Simulation summary

| Formula | Space group | Method | Bulk modulus [GPa] | expt. |
|---|---|---|---|---|
| Mo₆AlGe | Pm3̄, #200 | GGA-PBEsol | 249 | - |
| Lu₂CS | P6₃/mmc, #194 | GGA-PBEsol | 119 | - |
| MgSiO3 | R32 | PET-OMAD-S (machine-learned potential) | 209 | MgSiO3 (enstatite, orthorhombic pyroxene): bulk modulus 107.8 GPa (298 K, adiabatic, isotropic average) |
| Rb₆OTe₂ | P3̄m1, #164 | PBEsol+D4 | 17 | - |
| RbKHgTe | F4̄3m, #216 | GGA-PBEsol | 17 | - |
| Ru₃CuAl₂ | P4/mmm, #123 | MACE-MPA-0 (machine-learned potential) | 207 | - |
| ScZrPd₆ | P4/mmm, #123 | GGA-PBEsol | 183 | - |
| Au5SiP | P4/mmm | GGA-PBEsol | 139 | - |